Computed values

Si$_{3}$N$_{4}$ (amorphous, surface NH$_{2}$: 4.3 nm⁻², surface NH: 4.3 nm⁻²), band of the torsion of NH2 bonded to Si (mixed with the wag of NH2 bonded to Si; one mode per cell) at the reacting site after the step N-H* + HfCl4 → N-HfCl3* + HCl, lateral cell size 1.2 nm²
functional: r2SCAN+rVV10
remark: one small patch, and a learned potential made the glass; the product may have lower forms; less sure, as it couples to atoms that were held
share of the named motion in the band: 59 %

α-Al$_{2}$O$_{3}$, fluorine–zirconium defect pair (F$_\text{O}$–Zr$_\text{Al}$), charge +1, spin 1/2, about C1 symmetry, nucleus: F with 2 Al at 1.79 to 1.98 Å and 1 Zr at 2.12 Å, part of the defect, 2.12 Å from the atom with the most spin
functional: HSE06 hybrid DFT
remark: in a test radical the isotropic part was over 25% off the all-electron value
isotropic ¹⁹F hyperfine coupling a: 149 MHz
axial ¹⁹F hyperfine coupling b (A∥ = a + 2b): 57.5 MHz

intermediate of the gas-phase ligand exchange Ta(CH3O)5 + SiH3N(CH3)2 → Ta(N(CH3)2)(CH3O)4 + SiH3OCH3, singlet state, after bond formation but before bond cleavage
functional: r2SCAN-D4//ωB97X-D3(BJ)
remark: not checked against measurements
enthalpy at 298 K relative to the separated reactants: -61.9 kJ/mol

diamond cubic Si [Fd$\bar{3}$m], carbon–fluorine defect pair (C$_\text{Si}$–F$_\text{i}$), total magnetic moment 1 μB for q = 0 and 0 μB for q = -1, metastable configuration at q = -1
functional: r2SCAN meta-GGA
remark: one charge is never the lowest (negative U); one charge would lose its carrier to a band; from an extrapolated curve; such values missed their lab check
relaxation energy (charge -1, from the geometry of charge 0): 0.06 eV
Huang Rhys factor (charge -1, from the geometry of charge 0): 2.9

the reaction RuCl2(CO)3* → RuCl2(CO)2* + CO* on Al-terminated RuAl(100) precovered with 13.0 H per nm², 1.07 nm² cell
functional: RPBE//rev-vdW-DF2
remark: the barrier may be too high, as the path starts above the reactants' lowest state; the layer rearranges into a higher form than its reference, and a lower one may exist; any barrier to entering the layer is left out
energy of the transition state relative to the gas-phase reactant: -2.27 eV

adsorbate-free Mo (110) facet, surface Mo atom (bonded to H and 10 Mo, and to Si of the adsorbate; level with the adsorbate-free surface's top heavy atom; one of 2 alike) beside reacted SiH3Cl (split into SiH2 (on Mo), H (on Mo) and Cl (on Mo)), surface coverage 0.89 nm⁻²
functional: r2SCAN+rVV10
remark: other products may be lower
bond length Mo-H: 1.83 Å
shortest bond length Mo-Mo: 2.64 Å
longest bond length Mo-Mo: 3.21 Å
bond length Mo-Si (to the adsorbate): 2.47 Å

amorphous HfO2 with 6.7 OH per nm², Nb atom (bonded to 5 Cl, and to O of the surface) of intact adsorbed NbCl5, coverage 0.84 per nm²
functional: HSE06 ΔSCF on r2SCAN+rVV10 geometries
remark: its lab check passed, but had no case like this; one small patch, and a learned potential made the glass; its calibration, in a metal, may not carry over; a bond of the surface opens; less sure, as electrons probably drifted into a level that the hole pulls down; less sure for a transition metal in a compound
core-level Nb 3d5/2 binding energy (from the vacuum level of the adsorbate-free surface, calibrated to one measured line): 212.13 eV

MoSi2 [I4/mmm], Re on Si's site
functional: r2SCAN meta-GGA
remark: not checked against measurements; may not be converged with the cell's size
solution energy (against bulk Re and bulk Si): 4.08 eV

reaction Zr(CH3O)* → Zr* + CH3O* on Al-terminated D023-ZrAl3(110)
functional: harmonic transition-state theory on rev-vdW-DF2
remark: this method missed its lab check on barriers
log10 of the forward rate constant in s⁻¹ (200 °C): -2.8
log10 of the forward rate constant in s⁻¹ (300 °C): -0.3
log10 of the forward rate constant in s⁻¹ (400 °C): 1.5
log10 of the backward rate constant in s⁻¹ (300 °C, per site at unit coverages): 5.0

hexagonal vanadium nitride (VN) [P$\bar{6}$m2], niobium diffusion via vacancies, substitutional on the V site, paired with a V vacancy, chemical potentials limited by the elemental phases or spontaneous vacancy formation, competing compounds neglected
functional: r2SCAN meta-GGA
remark: this method missed its lab check; diffusion in real samples may be far faster
activation energy of diffusion with equilibrium vacancies (V-rich): 6.92 eV
activation energy of diffusion with equilibrium vacancies (N-rich): 4.21 eV

fluorinated bixbyite Y2O3(111), with 9.3 F per nm², etch step *YF2 + HCl(g) → *YF2-Cl + H (on 1 O) (HCl splitting its H-Cl bond), at a site with one Y that starts bonded to O at 2.20, O at 2.22, O at 2.28, O at 2.33, F at 2.29 and F at 2.38 Å, 1.94 nm² cell
functional: rev-vdW-DF2//r2SCAN+rVV10
remark: not checked against measurements; the surface has many forms, and lower ones may exist
adsorption energy before reaction (negative if bound): -0.31 eV
reaction energy (from the separated reactants to the product): -1.43 eV

rutile GeO$_{2}$, arsenic–silicon defect pair (As$_\text{Ge}$–Si$_\text{Ge}$), q = +1
functional: r2SCAN meta-GGA
Bader charge of O (one atom 0.8 Å from the defect's centre): -1.30 e
Bader charge of O (mean over 2 atoms 2.0 Å from the defect's centre): -1.41 e
Bader charge of O (one atom 2.1 Å from the defect's centre): -1.23 e
Bader charge of O (mean over 2 atoms 2.6 Å from the defect's centre): -1.24 e
Bader charge of Ge (one atom 2.6 Å from the defect's centre): 2.58 e
Bader charge of Ge (one atom 2.7 Å from the defect's centre): 2.58 e

bare Cu(100), ordered monolayer of the thiol C6HF5S (R-SH → RS* + ½ H2, R = pentafluorophenyl), 2.63 molecules per nm², 1 per cell
functional: rev-vdW-DF2
remark: not checked against measurements; without the metal adatoms that real thiolates bind
reaction energy per molecule (from the uncoated surface and the gas, negative if favourable): -1.62 eV
reaction energy per area (from the uncoated surface and the gas, negative if favourable): -4.3 eV/nm²

Pd diffusion along the Σ7 (21-30)[0001] symmetric tilt grain boundary in hcp Ru
functional: r2SCAN meta-GGA
remark: this method missed its lab check
migration barrier of the pair of substitutional Pd and a vacancy on Ru sites (along [0001]): 1.97 eV
migration barrier of the pair of substitutional Pd and a vacancy on Ru sites (along [4-510]): 2.71 eV
migration barrier of the Pd interstitial or interstitialcy (along [0001]): 2.01 eV

tetragonal indium aluminum phosphide (InAlP$_{2}$) [P$\bar{4}$m2], copper at the aluminum position (Cu$_\text{Al}$)
functional: HSE06 hybrid DFT
remark: this method missed its lab check
highest stable charge: 0.00 e
lowest stable charge: -2 e

clean monoclinic ZrO$_{2}$($\bar{1}$11) surface, surface Zr atom (bonded to 6 O and H; 0.9 Å below the adsorbate-free surface's top heavy atom) beside intact adsorbed SiHCl3, surface coverage 0.75 nm⁻²
functional: r2SCAN on r2SCAN+rVV10 geometries
remark: at best metastable, as a reacted form is lower
Bader charge of Zr (ground state): 2.59 e
Bader charge of Zr (with the core hole, counting its charge): 2.63 e